DFT-HSE06 gives Cr_Si in β-silicon carbide (charge q = 0, 2S = 2) (remark: from a small supercell, whose images affect the defect strongly) a separation between the chromium atom and each of its 4 nearest carbon atoms of 1.94 Å and a force constant k of the Cr–C stretch (4 nearest C atoms) of 10.6 eV/Å².